Simulation summary

According to r2SCAN, Y2Pt6CuB (R-3m) has a mean Bader charge (Y) of 1.88 e, a mean Bader charge (Pt) of -0.72 e, a mean Bader charge (Cu) of 0.12 e and a mean Bader charge (B) of 0.40 e. At the r2SCAN+rVV10 level, (H3O)SO3Cl (Pnma) shows a field gradient Vzz (S) of 5.64 ×10²¹ V/m², a field gradient's asymmetry (S) of 0.09, a quadrupole coupling size (S) of 9.46 MHz, a highest NQR line (S) of 4.74 MHz, a field gradient Vzz (Cl) of 33.9 ×10²¹ V/m² and a field gradient's asymmetry (Cl) of 0.01. At the r2SCAN+U level, tetragonal Sr2MnCrO6 (P4/mmm) shows a field gradient Vzz (Sr) of 1.61 ×10²¹ V/m², a field gradient's asymmetry (Sr) of 0.01, a quadrupole coupling size (Sr) of 11.9 MHz, a highest NQR line (Sr) of 1.98 MHz, a field gradient Vzz (Mn) of 0.70 ×10²¹ V/m² and a field gradient's asymmetry (Mn) of 0.00. According to r2SCAN+U, NiMnP2O7 (C2) has an electron mass (at 31° from a) of 4.3 m_e. At the r2SCAN level, rhombohedral Zr2Co15Ni2 (R-3m) shows a net magnetic moment of 1.34 μB per atom. At the r2SCAN+rVV10 level, cubic In3Te4 (P-43m) shows a mean Bader charge (In) of 0.73 e and a mean Bader charge (Te) of -0.55 e. According to r2SCAN, orthorhombic Mg5InGa2 (Imm2) has a volume of 20.5 Å³ per atom. At the r2SCAN level, orthorhombic Sr3WO5Cl2 (Cmcm) shows a hole mass (along a) of 1.1 m_e and a hole mass (along c) of 1.9 m_e. At the r2SCAN+rVV10 level, La4SnBi2 (I-42d) shows a field gradient Vzz (Bi) of 16.6 ×10²¹ V/m², a field gradient's asymmetry (Bi) of 0.50, a quadrupole coupling size (Bi) of 170 MHz and a highest NQR line (Bi) of 27.7 MHz. At the r2SCAN level, V2MoO8 (C2/m) shows an elastic constant (C44) of 49.1 GPa, an elastic constant (C55) of 69.6 GPa, an elastic constant (C66) of 52.9 GPa, an elastic constant (C15) of 9.1 GPa, an elastic constant (C25) of -5.2 GPa and an elastic constant (C35) of -2.9 GPa. According to r2SCAN+rVV10, rhombohedral Y8SnAs3Te4 (R-3m) has an absorption of a small sphere in water (400 to 700 nm) of 12 μm²/μm³ and an absorption of a small sphere in water (700 to 1350 nm) of 12 μm²/μm³. According to r2SCAN, tetragonal CrRh6Pd (P4/mmm) has a net magnetic moment of 0.06 μB per atom. According to r2SCAN, tetragonal BaSr2Ca6 (P42/mnm) has a volume of 48.4 Å³ per atom. According to r2SCAN+rVV10, monoclinic LiInP2Se6 (C2) has an electron mass (at 7° from the normal to the bc plane) of 0.21 m_e, an electron mass (along b) of 0.23 m_e and an electron mass (at 7° from c) of 0.68 m_e. At the r2SCAN+rVV10 level, rhombohedral Pd3VTe4 (R3m) shows a net magnetic moment of 0.00 μB per atom. According to r2SCAN+rVV10, monoclinic Ba6BiTe2At3 (C2/m) has a states at the Fermi level of 0.43 per eV per atom. At the r2SCAN level, monoclinic Ag2B2SeS3 (C2) shows a gap slope with pressure of -35.6 meV/GPa, a computed gap slope with log volume of 3.11 eV, a computed least direct gap slope with log volume of 3.05 eV and a hydrostatic bulk modulus of 87.3 GPa. At the r2SCAN+rVV10 level, monoclinic Rb3In2I5 (C2/m) shows a nearest neighbours (In–I) of 3.49 Å and a nearest neighbours (Rb–I) of 3.58 Å. At the r2SCAN+rVV10 level, cubic CaLa6Te8 (Fm-3m) shows a volume of 35.6 Å³ per atom. At the HSE06 level, tetragonal Fr2MnF4 (I4/mmm) shows a computed least direct gap of 4.63 eV and a computed band gap with spin-orbit coupling of 4.56 eV. According to r2SCAN, rhombohedral Sc2Mg2Au3 (R-3m) has a unscreened plasma energy of free electrons of 3.39 eV, a least unscreened plasma energy over polarisations of 3.30 eV, a lowest plasmon of 10.87 eV, a plasmonic quality −ε1/ε2 at 633 nm of 0.55, a sunlight absorbed by an opaque piece of 37 % and a daylight through a 10 nm film of 31 %. At the r2SCAN level, CaTa2F11 (Ibam) shows an electrons per atom (filled shells, Ta 5d) of 2.2, a band centre from the Fermi level (filled shells, Ta 5d) of -8.15 eV, an electrons per atom (filled shells, F 2p) of 5.6 and a band centre from the Fermi level (filled shells, F 2p) of -7.67 eV. According to r2SCAN shifted to the HSE06 gap, monoclinic Ho(SO4)(OH) (P21/c) has a refractive index at long wavelengths of 1.70, an electronic permittivity of 2.89, a refractive index at 589 nm of 1.71, a birefringence at long wavelengths of 0.013, a birefringence at 589 nm of 0.014 and a Abbe number of 75. At the r2SCAN+U level, triclinic SrV4O10 (P-1) shows a shear modulus of 45.8 GPa, a Young's modulus of 119 GPa, a Poisson ratio of 0.30, a density of 3.89 g/cm³, a hydrostatic bulk modulus of 87.8 GPa and a universal anisotropy index of 0.97.